DFT results

| formula | case | functional | remark | transition level above valence band of amorphous InGa3Zn2O8 (+1/0) [eV] | transition level below conduction band of amorphous InGa3Zn2O8 (+1/0) [eV] | transition level above valence band of amorphous HfO2 (+1/0) [eV] | transition level below conduction band of amorphous HfO2 (+1/0) [eV] |
|---|---|---|---|---|---|---|---|
| vacant O site near the boundary between non-crystalline HfO2 and non-crystalline InGa3Zn2O8 | site with 2 Ga and 1 In neighbors in amorphous InGa3Zn2O8, 2.5 Å away from interface 1 | HSE06 | one site in one model; a metastable level; the glass itself may hold the carrier; not converged with the cell's size; this method missed its lab check | 2.32 | 0.54 | 1.84 | 3.72 |